Relaxed structures from a DFT study of interstitial Ni at the perfect screw dislocation in GaAs (F-43m)

They can include metastable forms and reference structures, such as a clean host or a free molecule. Learned potentials proposed many of the starting structures, and made any amorphous part.

The defect in the dipole's cell (As288Ga288Ni, charge +1, net moment 1 μB), relaxed in r2SCAN:
577
Lattice="21.2493 -19.6576 2.0034 20.655 19.6576 -2.0062 0 0 16.0337" pbc="T T T"
Ga 30.103 10.239 -0.968
As 27.774 9.469 -0.753
Ga 13.839 6.88 -0.678
As 13.843 9.333 -0.748
As 25.464 6.183 -0.561
Ga 16.157 10.163 -0.601
Ga 23.123 10.259 -0.569
As 16.156 12.618 -0.569
Ga 25.429 13.558 -0.594
As 18.511 6.119 -0.506
Ga 20.821 6.96 -0.488
As 20.811 9.415 -0.532
As 23.114 12.716 -0.51
Ga 18.467 13.451 -0.483
Ga 18.54 3.667 -0.361
As 18.45 15.906 -0.343
Ga 20.744 16.776 -0.302
Ga 40.744 0.412 0.016
As 20.664 19.232 -0.04
Ga 5.791 0.483 0.109
Ga 29.991 0.558 0.3
As 25.701 -3.658 0.387
Ga 14.123 -2.955 0.381
As 5.688 2.922 0.382
Ga 35.985 3.625 0.423
Ga 28.013 -2.81 0.47
As 33.678 2.752 0.622
Ga 8.005 3.693 0.619
As 11.853 -3.881 0.693
As 8.009 6.158 0.732
As 30.4 -6.956 0.837
Ga 11.81 -6.295 0.773
Ga 31.282 6.962 0.91
As 10.334 9.393 0.982
As 31.29 9.418 0.985
As 9.458 -6.965 1.121
Ga 10.33 6.932 1.063
Ga 32.708 -6.169 1.194
As 28.939 6.257 1.222
Ga 12.665 10.159 1.208
As 32.693 -3.684 1.282
As 12.727 2.781 1.329
Ga 28.947 3.836 1.3
Ga 26.613 10.282 1.294
As 15.017 6.085 1.373
As 17.325 9.37 1.422
As 24.295 9.454 1.42
As 26.615 12.743 1.363
Ga 14.981 13.424 1.421
Ga 7.041 -2.767 1.525
Ga 15.031 3.628 1.52
As 21.991 6.153 1.525
Ga 17.332 6.914 1.475
Ga 24.3 6.999 1.45
Ga 19.637 10.207 1.473
As 19.627 12.662 1.521
Ga 21.935 13.508 1.519
As 4.739 -3.639 1.582
Ga 35.029 -2.968 1.555
As 26.662 2.907 1.582
As 10.711 -0.568 1.658
As 19.711 2.848 1.681
Ga 22.012 3.698 1.667
As 21.901 15.963 1.675
As 34.866 -0.528 1.9
Ga 12.946 0.367 1.917
Ga 26.608 0.439 1.9
Ga 37.246 0.424 1.915
As 17.504 -0.454 2.023
As 24.342 -0.397 1.984
Ga 2.29 0.441 2
Ga 19.797 0.402 1.97
As 6.956 -0.332 2.094
As 20.014 -16.799 2.285
Ga 22.319 -15.946 2.302
As 22.198 -3.691 2.287
Ga 17.572 -2.904 2.274
Ga 24.499 -2.837 2.325
As 22.287 -13.494 2.442
As 19.924 -6.985 2.44
Ga 22.234 -6.143 2.444
As 15.27 -3.751 2.402
As 37.187 2.837 2.38
Ga 4.538 3.732 2.404
Ga 17.628 -12.732 2.488
Ga 24.6 -12.659 2.515
As 17.62 -10.278 2.541
As 24.595 -10.202 2.546
Ga 19.936 -9.44 2.49
Ga 15.28 -6.204 2.538
As 15.311 -13.573 2.592
As 26.912 -6.906 2.605
As 29.269 -3.63 2.611
Ga 10.612 -2.913 2.612
Ga 26.909 -9.362 2.678
As 9.175 3.011 2.721
Ga 12.965 -9.473 2.761
As 12.969 -7.025 2.774
Ga 29.243 -6.103 2.784
Ga 32.461 3.654 2.763
As 32.475 6.115 2.842
Ga 30.027 0.607 2.905
Ga 30.108 10.254 3.041
Ga 9.075 0.606 3.067
As 11.522 6.103 3.136
As 33.917 -7.046 3.195
Ga 8.287 -6.097 3.189
Ga 11.525 3.636 3.23
Ga 31.57 -2.93 3.347
As 30.122 3.009 3.261
Ga 13.841 6.908 3.335
Ga 27.777 7.014 3.279
As 13.831 9.37 3.266
As 27.781 9.468 3.271
As 8.313 -3.627 3.361
As 25.465 6.189 3.449
Ga 16.152 10.175 3.409
Ga 23.12 10.251 3.44
As 16.144 12.632 3.443
Ga 25.426 13.549 3.407
As 18.504 6.108 3.502
Ga 20.815 6.952 3.519
As 20.808 9.408 3.476
As 23.113 12.707 3.497
Ga 18.457 13.462 3.534
As 36.222 -3.775 3.552
Ga 3.547 -2.834 3.645
As 16.218 2.807 3.584
Ga 18.529 3.652 3.649
Ga 25.485 3.735 3.567
Ga 38.535 -2.958 3.679
As 23.185 2.888 3.689
As 18.431 15.919 3.683
Ga 20.728 16.785 3.708
As 27.913 -0.335 3.882
As 38.5 -0.501 3.955
As 3.385 -0.395 3.988
As 20.962 -0.424 3.998
Ni 36.125 -0.274 3.967
Ga 16.265 0.369 3.966
Ga 23.239 0.439 3.969
Ga 40.792 0.457 3.987
As 20.625 19.238 3.987
As 13.937 -0.484 4.068
Ga 5.654 0.441 4.074
Ga 33.825 0.447 4.074
As 23.482 -16.769 4.284
Ga 18.842 -15.971 4.313
As 18.739 -3.726 4.292
Ga 21.039 -2.873 4.262
As 31.659 -0.58 4.325
Ga 18.763 -6.179 4.439
As 25.694 -3.639 4.391
Ga 14.079 -2.927 4.388
Ga 27.995 -2.77 4.447
As 5.71 2.907 4.392
As 18.806 -13.523 4.471
As 25.762 -13.473 4.526
Ga 21.122 -12.687 4.454
As 21.109 -10.233 4.496
Ga 23.424 -9.396 4.533
As 16.454 -7.018 4.527
As 23.413 -6.939 4.474
Ga 35.985 3.636 4.46
Ga 14.145 -12.755 4.645
Ga 16.458 -9.471 4.563
Ga 25.728 -6.099 4.564
Ga 28.077 -12.657 4.698
As 14.146 -10.306 4.714
As 28.075 -10.206 4.705
As 11.744 -3.661 4.678
As 33.664 2.829 4.686
Ga 7.999 3.831 4.68
Ga 11.758 -6.145 4.773
As 7.987 6.252 4.756
Ga 30.401 -9.433 4.935
As 30.407 -6.978 4.852
Ga 31.275 6.951 4.912
As 10.338 9.406 4.993
As 31.286 9.408 4.987
As 9.45 -6.942 5.137
Ga 10.334 6.948 5.07
Ga 32.758 -6.32 5.196
As 28.958 6.167 5.242
As 32.787 -3.903 5.278
Ga 12.664 10.171 5.252
Ga 26.602 10.291 5.3
As 12.721 2.731 5.368
Ga 28.948 3.702 5.359
As 15.013 6.067 5.378
As 17.324 9.367 5.427
As 24.291 9.449 5.43
As 26.599 12.742 5.374
Ga 14.981 13.422 5.449
Ga 7.061 -2.81 5.499
Ga 15.029 3.603 5.536
As 21.986 6.154 5.533
Ga 17.328 6.908 5.483
Ga 24.295 6.993 5.46
Ga 19.638 10.207 5.48
As 19.632 12.665 5.527
Ga 21.941 13.517 5.522
As 4.746 -3.656 5.582
Ga 35.062 -3.018 5.58
As 26.637 2.924 5.59
Ga 9.04 0.554 5.673
As 19.71 2.848 5.685
Ga 22.012 3.701 5.67
As 21.91 15.976 5.674
Ga 19.78 0.399 5.946
Ga 26.743 0.485 5.863
As 35.108 -0.571 6.031
As 17.499 -0.463 5.97
As 6.831 -0.39 6.023
As 24.44 -0.38 5.988
Ga 2.275 0.441 6.044
Ga 37.399 0.421 6.047
Ga 12.852 0.326 6.132
As 20.006 -16.775 6.294
Ga 22.322 -15.948 6.307
As 22.212 -3.681 6.303
Ga 17.562 -2.909 6.268
Ga 24.515 -2.823 6.341
As 22.29 -13.496 6.449
As 15.262 -3.76 6.383
As 37.196 2.841 6.404
Ga 4.534 3.731 6.387
Ga 17.632 -12.724 6.503
Ga 24.603 -12.659 6.525
Ga 19.94 -9.433 6.502
As 19.93 -6.979 6.454
Ga 15.277 -6.213 6.533
Ga 22.242 -6.136 6.456
As 15.318 -13.564 6.613
As 17.625 -10.27 6.556
As 24.591 -10.206 6.553
As 26.901 -6.928 6.607
As 29.224 -3.654 6.59
Ga 12.959 -9.478 6.734
Ga 26.91 -9.386 6.681
As 12.959 -7.025 6.72
As 9.171 2.866 6.653
Ga 29.221 -6.114 6.782
Ga 10.61 -3.015 6.825
Ga 32.403 3.68 6.817
As 31.634 -0.595 6.925
As 32.453 6.133 6.862
Ga 30.103 10.239 7.048
As 10.696 -0.591 7.083
As 11.508 6.097 7.139
Ga 8.267 -6.105 7.21
Ga 31.562 -3.027 7.173
Ga 11.481 3.635 7.205
As 33.911 -7.033 7.267
As 30.111 2.877 7.348
Ga 13.84 6.881 7.34
Ga 27.768 7.024 7.255
As 13.843 9.335 7.27
As 27.774 9.469 7.263
As 8.271 -3.649 7.401
Ga 16.157 10.166 7.418
Ga 23.124 10.26 7.448
Ga 25.429 13.559 7.422
As 18.512 6.118 7.511
As 25.464 6.182 7.455
Ga 20.821 6.96 7.53
As 20.812 9.416 7.486
As 16.155 12.623 7.454
As 23.114 12.718 7.507
Ga 18.462 13.467 7.538
As 36.215 -3.78 7.604
Ga 3.561 -2.826 7.645
As 16.243 2.813 7.6
Ga 25.478 3.728 7.604
Ga 38.511 -2.928 7.707
As 23.175 2.887 7.695
Ga 18.541 3.666 7.656
As 18.439 15.925 7.684
Ga 20.739 16.783 7.714
Ga 23.228 0.437 7.941
Ga 33.728 0.388 7.929
As 38.44 -0.478 8.026
As 3.481 -0.382 7.998
As 20.934 -0.42 7.99
As 27.786 -0.388 7.968
Ga 16.429 0.377 7.97
Ga 40.724 0.407 8.034
As 20.657 19.232 7.978
As 14.187 -0.506 8.056
Ga 5.788 0.484 8.124
As 23.473 -16.767 8.297
Ga 18.843 -15.967 8.347
As 18.724 -3.72 8.297
Ga 21.025 -2.868 8.265
Ga 29.986 0.566 8.336
Ga 18.753 -6.174 8.447
As 25.701 -3.656 8.404
Ga 14.123 -2.955 8.397
As 5.688 2.922 8.399
As 18.812 -13.522 8.482
As 25.765 -13.472 8.538
Ga 21.125 -12.688 8.463
As 21.111 -10.236 8.505
Ga 23.425 -9.399 8.543
As 16.441 -7.011 8.537
As 23.413 -6.946 8.484
Ga 28.013 -2.81 8.491
Ga 35.979 3.631 8.466
Ga 16.448 -9.466 8.574
Ga 25.727 -6.11 8.572
As 33.66 2.781 8.648
Ga 8.005 3.694 8.635
Ga 14.131 -12.739 8.657
Ga 28.073 -12.634 8.743
As 14.125 -10.278 8.722
As 28.077 -10.184 8.731
As 11.853 -3.882 8.709
As 8.009 6.159 8.749
Ga 11.811 -6.296 8.79
Ga 30.41 -9.417 8.948
As 30.403 -6.951 8.855
Ga 31.278 6.97 8.935
As 10.335 9.396 8.999
As 31.288 9.424 9.005
As 9.459 -6.965 9.137
Ga 10.33 6.934 9.08
Ga 32.711 -6.159 9.216
As 28.936 6.26 9.24
Ga 12.666 10.164 9.226
As 32.695 -3.671 9.314
As 12.727 2.781 9.346
Ga 28.939 3.84 9.322
Ga 26.614 10.282 9.311
As 15.018 6.085 9.39
As 17.326 9.37 9.439
As 24.295 9.455 9.437
As 26.615 12.743 9.379
Ga 14.979 13.442 9.439
Ga 7.041 -2.767 9.541
Ga 15.032 3.628 9.537
As 21.992 6.153 9.541
Ga 17.333 6.914 9.491
Ga 24.301 6.999 9.467
Ga 19.637 10.211 9.489
As 19.626 12.668 9.537
Ga 21.935 13.513 9.535
As 4.739 -3.639 9.598
Ga 35.024 -2.932 9.591
As 26.657 2.908 9.599
As 10.711 -0.569 9.675
As 19.712 2.848 9.697
Ga 22.013 3.697 9.684
As 21.899 15.967 9.691
As 34.885 -0.482 9.927
Ga 12.946 0.367 9.934
Ga 26.603 0.44 9.917
As 17.504 -0.454 10.04
As 24.339 -0.398 10
Ga 2.282 0.441 10.014
Ga 19.797 0.401 9.986
Ga 37.208 0.383 10.026
As 6.955 -0.332 10.108
As 20.008 -16.804 10.31
Ga 22.314 -15.949 10.323
As 22.197 -3.692 10.303
Ga 17.572 -2.904 10.29
Ga 24.497 -2.837 10.341
As 15.27 -3.751 10.419
As 37.168 2.82 10.411
Ga 4.536 3.732 10.421
As 22.285 -13.496 10.46
Ga 17.627 -12.733 10.511
Ga 24.598 -12.66 10.533
Ga 19.935 -9.44 10.508
As 19.923 -6.986 10.458
Ga 22.233 -6.144 10.462
As 15.308 -13.569 10.614
As 17.62 -10.278 10.56
As 24.594 -10.203 10.563
As 26.911 -6.906 10.622
Ga 15.28 -6.203 10.555
As 29.266 -3.63 10.629
Ga 10.612 -2.913 10.628
Ga 26.908 -9.362 10.696
As 9.176 3.011 10.737
Ga 12.965 -9.472 10.778
As 12.969 -7.024 10.79
Ga 29.241 -6.101 10.802
Ga 32.459 3.66 10.791
Ga 30.021 0.611 10.943
As 32.472 6.119 10.865
Ga 9.075 0.607 11.082
Ga 30.108 10.255 11.061
As 33.919 -7.04 11.214
Ga 8.288 -6.097 11.206
Ga 11.526 3.636 11.246
As 11.523 6.103 11.152
As 30.118 3.016 11.28
Ga 27.776 7.016 11.299
As 13.832 9.371 11.281
As 27.781 9.47 11.289
As 8.313 -3.627 11.377
Ga 31.559 -2.917 11.377
Ga 13.842 6.909 11.351
Ga 16.153 10.178 11.423
Ga 25.426 13.549 11.423
As 18.505 6.107 11.519
As 25.465 6.19 11.467
Ga 20.816 6.952 11.534
As 20.809 9.408 11.49
Ga 23.121 10.252 11.457
As 16.146 12.635 11.454
As 23.113 12.708 11.512
Ga 18.456 13.475 11.547
As 36.219 -3.756 11.574
As 16.219 2.807 11.601
Ga 25.484 3.736 11.586
Ga 38.519 -2.909 11.704
Ga 3.545 -2.833 11.661
As 23.184 2.887 11.707
Ga 18.53 3.652 11.666
As 18.428 15.934 11.692
Ga 20.729 16.789 11.728
As 27.905 -0.335 11.898
As 38.457 -0.455 11.958
As 3.384 -0.394 12.002
As 20.961 -0.424 12.015
Ga 16.265 0.369 11.983
Ga 23.237 0.439 11.987
Ga 40.749 0.407 12.011
As 20.637 19.24 12.002
As 13.937 -0.484 12.085
Ga 5.653 0.44 12.088
Ga 33.89 0.374 12.081
As 23.481 -16.77 12.301
Ga 18.827 -15.992 12.346
As 18.739 -3.726 12.309
Ga 21.038 -2.873 12.279
As 31.661 -0.57 12.337
As 25.69 -3.64 12.408
Ga 14.079 -2.927 12.404
As 5.71 2.907 12.408
As 18.802 -13.538 12.491
As 25.762 -13.473 12.543
Ga 21.116 -12.694 12.473
As 21.106 -10.238 12.514
As 16.454 -7.018 12.545
As 23.412 -6.942 12.491
Ga 18.763 -6.178 12.456
Ga 27.99 -2.77 12.463
Ga 35.979 3.641 12.478
Ga 16.458 -9.47 12.582
Ga 23.421 -9.399 12.55
Ga 25.726 -6.1 12.581
Ga 14.142 -12.751 12.666
Ga 28.077 -12.656 12.715
As 14.145 -10.303 12.732
As 28.076 -10.204 12.722
As 11.744 -3.661 12.695
As 33.677 2.788 12.674
Ga 7.999 3.831 12.695
Ga 11.758 -6.144 12.791
As 7.988 6.252 12.773
As 30.411 -6.973 12.868
Ga 31.276 6.949 12.934
Ga 30.402 -9.429 12.952
As 10.338 9.406 13.009
As 31.286 9.407 13.007
Ga 10.334 6.948 13.086
As 9.449 -6.941 13.155
Ga 32.762 -6.307 13.213
As 32.802 -3.889 13.292
As 28.958 6.168 13.261
Ga 12.665 10.17 13.266
Ga 26.601 10.292 13.317
As 12.721 2.731 13.384
Ga 28.949 3.703 13.379
As 15.013 6.067 13.394
As 17.324 9.367 13.441
As 24.291 9.449 13.446
As 26.598 12.743 13.391
Ga 7.061 -2.81 13.515
As 21.985 6.154 13.549
Ga 17.328 6.908 13.498
Ga 24.294 6.993 13.478
Ga 19.639 10.206 13.493
As 19.633 12.664 13.536
Ga 14.982 13.422 13.457
Ga 21.942 13.515 13.539
As 4.746 -3.655 13.597
Ga 35.07 -2.966 13.596
As 26.638 2.925 13.609
Ga 15.029 3.603 13.552
Ga 9.04 0.553 13.688
As 19.71 2.848 13.703
Ga 22.012 3.701 13.687
As 21.913 15.974 13.691
As 35.144 -0.512 13.95
Ga 26.739 0.486 13.881
As 17.499 -0.462 13.987
As 6.83 -0.39 14.039
As 24.438 -0.381 14.005
Ga 19.781 0.399 13.963
Ga 37.379 0.384 14.022
Ga 12.851 0.327 14.148
Ga 2.279 0.441 14.061
As 20.009 -16.805 14.309
Ga 22.313 -15.956 14.324
As 22.211 -3.682 14.32
Ga 17.562 -2.909 14.285
As 15.262 -3.76 14.4
Ga 24.513 -2.824 14.358
As 37.2 2.815 14.404
Ga 4.534 3.73 14.402
As 22.288 -13.502 14.465
Ga 17.631 -12.727 14.52
Ga 24.6 -12.662 14.541
Ga 19.939 -9.435 14.519
As 19.929 -6.98 14.471
Ga 15.277 -6.212 14.55
Ga 22.241 -6.137 14.473
As 15.316 -13.562 14.632
As 17.625 -10.273 14.573
As 24.59 -10.208 14.57
As 26.9 -6.93 14.623
As 29.223 -3.655 14.604
Ga 26.909 -9.388 14.697
As 12.959 -7.024 14.738
As 9.17 2.866 14.669
Ga 12.959 -9.476 14.752
Ga 29.22 -6.115 14.797
Ga 10.61 -3.015 14.842
Ga 32.427 3.648 14.813
As 31.651 -0.591 14.931
As 32.459 6.111 14.875
As 10.695 -0.59 15.099
Ga 8.266 -6.104 15.227
Ga 31.559 -3.022 15.176
Ga 11.48 3.635 15.221
As 11.507 6.096 15.155
As 33.912 -7.034 15.28
Ga 27.768 7.023 15.273
As 8.27 -3.648 15.418
As 30.122 2.873 15.36
As 36.218 -3.783 15.601
As 16.242 2.813 15.617
Ga 25.479 3.728 15.622
Ga 38.513 -2.935 15.727
Ga 3.563 -2.826 15.662
As 23.176 2.887 15.712
Ga 33.809 0.377 15.848
As 38.467 -0.477 16.013
As 3.486 -0.382 16.015
As 20.935 -0.42 16.008
As 27.786 -0.389 15.982
Ga 16.428 0.378 15.987
Ga 23.229 0.437 15.96
As 14.187 -0.506 16.073
As 23.476 -16.767 16.312
Ga 18.842 -15.98 16.348
As 18.724 -3.72 16.314
Ga 21.025 -2.868 16.283
As 18.811 -13.531 16.496
Ga 21.122 -12.692 16.478
As 21.11 -10.239 16.521
As 23.413 -6.947 16.501
Ga 18.753 -6.174 16.463
As 25.765 -13.473 16.554
Ga 16.447 -9.466 16.589
Ga 23.423 -9.401 16.559
As 16.441 -7.011 16.554
Ga 25.727 -6.112 16.588
Ga 14.129 -12.74 16.672
As 14.125 -10.279 16.739
As 28.075 -10.186 16.747
Ga 28.073 -12.635 16.759
Ga 30.408 -9.421 16.964
